Calculated properties

According to PBE, a (001)-oriented YNbO$_4$ surface (P2$_1$, no. 4) (10.6 Å thick layer) (remark: doubtful: it includes the strain energy of another functional's geometry) has a surface energy of 1.69 J/m2.
According to PBEsol, a (100)-oriented CoFe surface (Cmmm, no. 65) (8.4 Å thick layer) has a surface energy of 2.93 J/m2.
According to LDA, a (110)-oriented bcc Ta surface (13.9 Å thick layer) (remark: doubtful: it includes the strain energy of another functional's geometry) has a surface energy of 2.67 J/m2. In experiments on Ta (Im-3m), the mean surface energy is 2.5 J/m² (solid at melting point).
According to PBE, a (10$\bar{1}$0)-oriented TaMoN$_2$ surface (P$\bar{3}$m1, no. 164) (9.9 Å thick layer) (remark: doubtful: it includes the strain energy of another functional's geometry) has a surface energy of 1.95 J/m2.
According to PBEsol, a (10$\bar{1}$0)-oriented hcp Ru surface (P6$_3$/mmc, no. 194) (11.7 Å thick layer) has a surface energy of 3.38 J/m2.
According to MACE-MPA-0 (machine-learned potential), the (010) surface of NiAgCu2 (P21/m) (4.0 Å film) has a surface energy of 1.28 J/m2.
According to MACE-MPA-0 (machine-learned potential), a (010)-oriented ordered In$_{0.5}$Ga$_{0.5}$N surface (Pmc2$_1$, no. 26) (17.7 Å thick layer) has a surface energy of 1.32 J/m2.
At the EAM (force field) level, a (0001)-oriented alpha-Co surface (P6$_3$/mmc, no. 194) (9.9 Å thick layer) shows a surface energy of 2.31 J/m2. As measured, Co (β (HCP), P63/mmc) has a mean surface energy of 2.1 J/m².
According to PBEsol, a (010)-oriented ordered Sc$_{0.75}$Al$_{0.25}$N surface (C2/m, no. 12) (7.7 Å thick layer) has a surface energy of 2.86 J/m2.
According to PET-OMAD-S (machine-learned potential), a (100)-oriented CsSrBr$_3$ surface (Pnma, no. 62) (16.8 Å thick layer) has a surface energy of 0.20 J/m2.
At the PBE level, a (11$\bar{2}$0)-oriented Ga$_3$AsSb$_2$ surface (P3m1, no. 156) (4.2 Å thick layer) (remark: doubtful: it includes the strain energy of another functional's geometry) shows a surface energy of 0.37 J/m2.
According to RPBE, a (001)-oriented delta-HfN surface (4.5 Å thick layer) (remark: doubtful: it includes the strain energy of another functional's geometry) has a surface energy of 1.40 J/m2.
According to PBEsol, the (100) surface of orthorhombic TiNiSi (Pnma) (12.2 Å film) has a surface energy of 2.96 J/m2.
According to r2SCAN, a (100)-oriented CoPdGe$_2$ surface (Pmn2$_1$, no. 31) (8.5 Å thick layer) (remark: doubtful: it includes the strain energy of another functional's geometry) has a surface energy of 1.58 J/m2.
According to PBE, a (100)-oriented orthorhombic PdGe surface (8.6 Å thick layer) (remark: doubtful: it includes the strain energy of another functional's geometry) has a surface energy of 1.23 J/m2.
At the PET-OMat-S (machine-learned potential) level, a (001)-oriented TaGeSi surface (C2, no. 5) (13.3 Å thick layer) shows a surface energy of 1.67 J/m2.
According to LDA, a (11$\bar{2}$0)-oriented NiAs-type TiAs surface (9.0 Å thick layer) (remark: doubtful: it includes the strain energy of another functional's geometry) has a surface energy of 1.74 J/m2.
According to r2SCAN, a (100)-oriented TaPt$_3$ surface (Pmmn, no. 59) (9.1 Å thick layer) has a surface energy of 1.99 J/m2.
At the LDA level, a (110)-oriented IrPtGeSi surface (Pmc2$_1$, no. 26) (9.3 Å thick layer) (remark: doubtful: it includes the strain energy of another functional's geometry) shows a surface energy of 1.87 J/m2.
According to PBE, the (101) surface of Cu2TlTe2 (I4/mmm) (3.9 Å film) has a surface energy of 0.18 J/m2.
At the PBEsol level, a (010)-oriented Ge$_2$N$_2$O surface (Cmc2$_1$, no. 36) (11.7 Å thick layer) (remark: doubtful: it includes the strain energy of another functional's geometry) shows a surface energy of 1.58 J/m2.
According to SevenNet-0 (machine-learned potential), a (110)-oriented MnCoNi$_2$ surface (Pmmm, no. 47) (3.9 Å thick layer) (remark: not the ground state) has a surface energy of 1.51 J/m2.
According to PET-MAD-S 1.6 (machine-learned potential), a (11$\bar{2}$0)-oriented TiTaCN surface (R3m, no. 160) (6.1 Å thick layer) has a surface energy of 3.26 J/m2.
At the MACE-MPA-0 (machine-learned potential) level, a (100)-oriented ThCo$_2$Si$_2$ surface (I4/mmm, no. 139) (6.0 Å thick layer) shows a surface energy of 1.74 J/m2.
At the PBE level, a (010)-oriented TiSi2-type TiGe$_2$ surface (8.7 Å thick layer) shows a surface energy of 1.26 J/m2.
According to PET-OMat-S (machine-learned potential), a (001)-oriented trirutile Fe$_2$TeO$_6$ surface (13.4 Å thick layer) (remark: not the ground state) has a surface energy of 1.29 J/m2.
At the rigid-ion Morse (force field) level, the (0001) face of corundum (Al$_2$O$_3$) (6.5 Å thick layer) shows a surface energy of 2.66 J/m2. Measurements on Al2O3 (R-3c) find a mean surface energy of 1 J/m² (from equilibrium with liquid nickel, sessile drop).
At the r2SCAN level, a (100)-oriented HfW surface (Cmmm, no. 65) (10.0 Å thick layer) (remark: doubtful: it includes the strain energy of another functional's geometry) shows a surface energy of 2.44 J/m2.
At the PBEsol level, a (010)-oriented orthorhombic Ag$_2$SO$_4$ surface (Fddd, no. 70) (5.7 Å thick layer) shows a surface energy of 0.23 J/m2.
At the PBE level, a (10$\bar{1}$0)-oriented wurtzite AlN surface (13.5 Å thick layer) (remark: doubtful: it includes the strain energy of another functional's geometry) shows a surface energy of 2.21 J/m2.
At the PBE level, the (001) surface of MnS2 (Pa-3) (11.0 Å film) shows a surface energy of 0.74 J/m2.
According to PBE, a (110)-oriented IrCu surface (P4/mmm, no. 123) (15.0 Å thick layer) (remark: doubtful: it includes the strain energy of another functional's geometry) has a surface energy of 2.08 J/m2.